Calculated properties

formula, symmetry, system, theory, Drude plasma frequency [eV]
SrPdCd₂, Cmcm, -, "r²SCAN, from the optical spectrum", 4.59
CaHf2N3, P63/mmc, "wavelength: 633, thickness: 10", "PBEsol, from the optical spectrum", 4.45
Ca₂P, R3̄m, -, "r²SCAN+rVV10, from the optical spectrum", 2.32
Ca₂Mg₂Zn, I4/mmm, "wavelength: 250, thickness: 10", "PBEsol, from the optical spectrum", 5.16